Computed values

LaMgTl in P-62m | DFT-r2SCAN | formation energy: -0.48 eV atom⁻¹
Co4Ni15Cu in P4/mmm | DFT-r2SCAN | formation energy: 0.02 eV atom⁻¹
PdNb4Se8 in #194 | DFT-r2SCAN | formation energy: -0.94 eV atom⁻¹
CaSi(PO4)2 in #12 | DFT-r2SCAN | formation energy: -2.79 eV atom⁻¹
Ni3Ga2S2 in #166 | DFT-r2SCAN | formation energy: -0.42 eV atom⁻¹
ScZrAuIn in P4mm | DFT-r2SCAN | formation energy: -0.58 eV atom⁻¹
NiTcBr6 in #162 | r2SCAN+U+rVV10 | formation energy: -0.58 eV atom⁻¹
YHf2Ir2 in #139 | DFT-r2SCAN | formation energy: -0.89 eV atom⁻¹
ZrH2I2Br2 in C2/m | r2SCAN+rVV10 | formation energy: -0.90 eV atom⁻¹
Ti6CoS2 in #189 | DFT-r2SCAN | formation energy: -0.85 eV atom⁻¹
LiLa2CuO2S2 in #115 | DFT-r2SCAN | formation energy: -2.51 eV atom⁻¹
CrAu3 in #221 | DFT-r2SCAN | formation energy: -0.06 eV atom⁻¹
Y2Rh5SnB2 in P4/mbm | DFT-r2SCAN | formation energy: -0.87 eV atom⁻¹
(NH4)2TiF6 (ammonium hexafluorotitanate(IV)) in #164 | r2SCAN+rVV10 | formation energy: -1.81 eV atom⁻¹
CaCu4Ge2 in R-3m | DFT-r2SCAN | formation energy: -0.24 eV atom⁻¹
K3TiF8 in #63 | DFT-r2SCAN | formation energy: -3.14 eV atom⁻¹